Task: estimate the HSE06 hybrid DFT result for cadmium diarsenide (P2_1/c).
Answer: calculated band gap 0.63 eV
When CdAs2 (tetragonal, I4122) is measured, the band gap is 1.0 eV.

Task: estimate the r²SCAN+rVV10 result for Ba15TiP48 (P1).
Answer: formation enthalpy -0.78 eV/atom